Simulation summary

[PBEsol+DMFT] Heusler MnCo2Si, -2.4% biaxial strain in the (001) plane: maximum PM-phase persistent d-shell moment = 3.196 μB, largest instantaneous d-shell moment m_inst = 3.416 μB
[PBEsol+DMFT] TiNbCo4Ag2 in P-4m2: maximum PM-phase persistent d-shell moment = 0.295 μB, largest instantaneous d-shell moment m_inst = 1.752 μB, mass enhancement m*/m = 1.583
[PBEsol+DMFT] V6AlSn in Pm-3: maximum PM-phase persistent d-shell moment = 0.439 μB, largest instantaneous d-shell moment m_inst = 1.947 μB, mass enhancement m*/m = 1.430
[PBEsol+DMFT] MnRh3Al2 in P4/mmm (remark: not the ground state): maximum PM-phase persistent d-shell moment = 3.921 μB, largest instantaneous d-shell moment m_inst = 4.030 μB
[PBEsol+DMFT] AlCo3 in Pm-3m: maximum PM-phase persistent d-shell moment = 0.560 μB, largest instantaneous d-shell moment m_inst = 1.504 μB, mass enhancement m*/m = 1.972
[PBEsol+DMFT] Mn2Cu9Sb in P4/mmm: maximum PM-phase persistent d-shell moment = 3.589 μB, largest instantaneous d-shell moment m_inst = 3.706 μB
[PBEsol+DMFT] HfTiW2Si4 in Pmmm: maximum PM-phase persistent d-shell moment = 0.000 μB, largest instantaneous d-shell moment m_inst = 1.589 μB, mass enhancement m*/m = 1.021
[PBEsol+DMFT] MnGaO3 in P63/mmc: maximum PM-phase persistent d-shell moment = 3.941 μB, largest instantaneous d-shell moment m_inst = 4.010 μB